DFT results

gaseous CH2NMe2, name: dimethylaminomethyl radical by ωB97X-D3(BJ) -> Hirshfeld charge on the CH2 group -0.05 e, Hirshfeld charge on the N atom -0.13 e, Hirshfeld charge on each CH3 group 0.09 e, Hirshfeld spin population on the CH2 group 0.69, Hirshfeld spin population on the N atom 0.23, Hirshfeld spin population on each CH3 group 0.04
gaseous CH2tBu, name: neopentyl radical by ωB97X-D3(BJ) -> Hirshfeld charge on the CH2 group 0.00 e, Hirshfeld charge on the C atom that bears no H -0.02 e, Hirshfeld charge on each CH3 group 0.01 e, Hirshfeld spin population on the CH2 group 0.85, Hirshfeld spin population on the C atom that bears no H 0.05, lowest Hirshfeld spin population on one CH3 group 0.02
gaseous MeN=CH2⁺, doublet, cation of: N-methylmethanimine by ωB97X-D3(BJ) -> Hirshfeld charge on the CH2 group 0.50 e, Hirshfeld charge on the N atom 0.10 e, Hirshfeld charge on the CH3 group 0.41 e, Hirshfeld spin population on the CH2 group 0.15, Hirshfeld spin population on the N atom 0.69, Hirshfeld spin population on the CH3 group 0.16